Simulation summary

r2SCAN+D3(BJ) predicts that CS2 [R-3c] (at 1 GPa) has a volume of 23.4 Å3/atom. PBEsol+DMFT predicts that NbCoSe2 [P-4m2, tetragonal] (+3.6% biaxial strain parallel to (001), zero out-of-plane strain) has a largest long-lived d-shell local moment in the paramagnetic state of 0.565 μB, a max. instantaneous d moment of 1.726 μB and a mass enhancement factor of 1.718. r2SCAN+rVV10 predicts that VTaCTe2 [P3m1] has a calculated energy band gap of 0.00 eV. TM predicts that Au6In5 [C2/m, monoclinic] (-3% uniaxial strain parallel to [100]) (remark: doubtful: it relaxed to a cell whose proportions differ from the given one's by over 8%) has a volume of 20.1 Å3/atom.